Crystal	Case	Theory	Remark	Result
the aqueous reaction H2O2 + Ga(NH2)2(NH3)(NHGa(NH2)2(NH3)) → Ga(NH2)2(NH3)(OOH) + Ga(NH2)3(NH3)	undissociated molecules at 1 mol/L in pure water, no explicit solvent	LC-ωPBE-D3(BJ)/SMD//B3LYP-D4	checked against only a few measurements	G(products) − G(reactants) at 25 °C -13.1 kJ mol⁻¹
the aqueous reaction NH2OH + [SiH2(OH)(BH3)]⁻ → SiH2(OH)(ONH2) + [BH4]⁻	undissociated molecules at 1 mol/L in pure water, no explicit solvent	LC-ωPBE-D3(BJ)/SMD//B3LYP-D4	checked against only a few measurements; continuum solvation is poor at so high a charge	G(products) − G(reactants) at 25 °C -80.6 kJ mol⁻¹
forward reaction of the aqueous equilibrium SiF₃(Si(GeH₃)₂(SiH₃)) + H₂O ⇌ SiF₃(OH) + SiH(GeH₃)₂(SiH₃)	undissociated solutes at 1 mol L⁻¹ in pure water, no explicit solvent molecules	r2SCAN-D4/SMD//B3LYP-D4	checked against only a few measurements	G(products) − G(reactants) at 25 °C -102.6 kJ mol⁻¹
aq. reaction producing SiF₄ + Ti(OH)₄ from HF + Ti(OH)₃(OSiF₃)	undissociated solutes at 1 mol L⁻¹ in pure water, no explicit solvent molecules	DLPNO-CCSD(T)/CBS//B3LYP-D4 plus ωB97M-V/SMD solvation	checked against only a few measurements; the continuum hydrates HF too weakly	G(products) − G(reactants) at 25 °C 4.2 kJ mol⁻¹
aq. reaction producing H₂O + GeH₂F(OSiH₃) from H₂O₂ + GeH₂F(SiH₃)	undissociated solutes at 1 mol L⁻¹ in pure water, no explicit solvent molecules	ωB97M-V/SMD//B3LYP-D4	checked against only a few measurements	G(products) − G(reactants) at 25 °C -446.7 kJ mol⁻¹; Eel(products) − Eel(reactants) -462.4 kJ mol⁻¹
aq. reaction producing SiF₃(OCH₂SiH₃) + H₂O from SiF₃(CH₂SiH₃) + H₂O₂	undissociated solutes at 1 mol L⁻¹ in pure water, no explicit solvent molecules	r2SCAN-D4/SMD//B3LYP-D4	checked against only a few measurements	G(products) − G(reactants) at 25 °C -286.9 kJ mol⁻¹
aq. reaction producing SiHF₃ + Si(OH)₄ from H₂O + Si(OH)₃(SiF₃)	undissociated solutes at 1 mol L⁻¹ in pure water, no explicit solvent molecules	r2SCAN-D4/SMD//B3LYP-D4	checked against only a few measurements	G(products) − G(reactants) at 25 °C -134.2 kJ mol⁻¹
aq. reaction producing HCl + Si(OH)₄ from HOCl + SiH(OH)₃	undissociated solutes at 1 mol L⁻¹ in pure water, no explicit solvent molecules	LC-ωPBE-D3(BJ)/SMD//B3LYP-D4	checked against only a few measurements	G(products) − G(reactants) at 25 °C -365.9 kJ mol⁻¹
aqueous reaction H2O2 + Si(OH)3(OSi(OH)2(NHSiH3)) → SiH3(NH2) + Si(OH)2(OOH)(OSi(OH)3)	undissociated solutes at 1 mol L⁻¹ in pure water, no explicit solvent molecules	ωB97M-V/SMD//B3LYP-D4	checked against only a few measurements	G(products) − G(reactants) at 25 °C -11.7 kJ mol⁻¹; Eel(products) − Eel(reactants) -10.4 kJ mol⁻¹
the aqueous reaction HF + Al(NH2)2(NH3)(NHAl(NH2)2(NH3)) → AlF(NH2)2(NH3) + Al(NH2)3(NH3)	undissociated molecules at 1 mol/L in pure water, no explicit solvent	PBE0-D3(BJ)/SMD//B3LYP-D4	checked against only a few measurements; the continuum hydrates HF too weakly	G(products) − G(reactants) at 25 °C -105.7 kJ mol⁻¹
aq. reaction producing H₂O + P(O)(OH)₂(OSiH₂GeH₃) from H₃PO₄ + SiH₂(OH)(GeH₃)	undissociated solutes at 1 mol L⁻¹ in pure water, no explicit solvent molecules	LC-ωPBE-D3(BJ)/SMD//B3LYP-D4	checked against only a few measurements	G(products) − G(reactants) at 25 °C 0.7 kJ mol⁻¹
aqueous reaction CH3C(O)OOH + Si(OH)3(Si(OH)3) → CH3COOH + Si(OH)3(OSi(OH)3)	undissociated solutes at 1 mol L⁻¹ in pure water, no explicit solvent molecules	ωB97M-V/SMD//B3LYP-D4	checked against only a few measurements	G(products) − G(reactants) at 25 °C -592.6 kJ mol⁻¹; Eel(products) − Eel(reactants) -604.5 kJ mol⁻¹
H₂O₂(aq) + In(OH)₂(OInF₂(H₂O))(H₂O)(aq) → InF₂(OOH)(H₂O)(aq) + In(OH)₃(H₂O)(aq)	undissociated solutes at 1 mol L⁻¹ in pure water, no explicit solvent molecules	DLPNO-CCSD(T)/CBS//B3LYP-D4 plus ωB97M-V/SMD solvation	checked against only a few measurements	G(products) − G(reactants) at 25 °C 53.4 kJ mol⁻¹
aq. reaction producing H₂O + Se(GeH₃)(OGeH₂OH) from H₂O₂ + Se(GeH₃)(GeH₂OH)	undissociated solutes at 1 mol L⁻¹ in pure water, no explicit solvent molecules	DLPNO-CCSD(T)/CBS//B3LYP-D4 plus ωB97M-V/SMD solvation	checked against only a few measurements	G(products) − G(reactants) at 25 °C -194.6 kJ mol⁻¹
aq. reaction producing SiF(OH)₃ + SiH₃(PH₂) from HF + Si(OH)₃(SiH₂PH₂)	undissociated solutes at 1 mol L⁻¹ in pure water, no explicit solvent molecules	ωB97M-V/C-PCM//B3LYP-D4	checked against only a few measurements	G(products) − G(reactants) at 25 °C -165.3 kJ mol⁻¹
aq. reaction producing Si(OH)(CH₃)₂(OOH) + SiH₃(OH) from Si(OH)(CH₃)₂(OSiH₃) + H₂O₂	undissociated solutes at 1 mol L⁻¹ in pure water, no explicit solvent molecules	ωB97M-V/C-PCM//B3LYP-D4	checked against only a few measurements	G(products) − G(reactants) at 25 °C 23.1 kJ mol⁻¹